Calculated properties

r²SCAN gives orthorhombic V13Mn3 [Amm2] a V 3d orbital occupancy per atom of 4.0, a barycentre of the filled part of the V 3d band referenced to the Fermi energy of -1.54 eV, a Mn 3d orbital occupancy per atom of 5.8 and a barycentre of the filled part of the Mn 3d band referenced to the Fermi energy of -2.24 eV.
r²SCAN gives hexagonal La2Ag6Al9 [P6/mmm] an ε′(633 nm) of -6.2 and an imaginary part of the relative permittivity at 633 nm of 24.
r²SCAN predicts that hexagonal LaRh3In2 [P6/mmm] has a modulus of rigidity of 54.2 GPa, an elastic modulus (E) of 142 GPa, a Poisson coefficient of 0.31, a crystal density of 9.05 g/cm3, an incompressibility K of 124 GPa and a universal elastic anisotropy (A_U) of 0.04.
r²SCAN predicts that trigonal ScCu2P2 [P-3m1] has a minimum copper–phosphorus bond distance d_min of 2.30 Å and a minimum scandium–phosphorus bond distance d_min of 2.69 Å.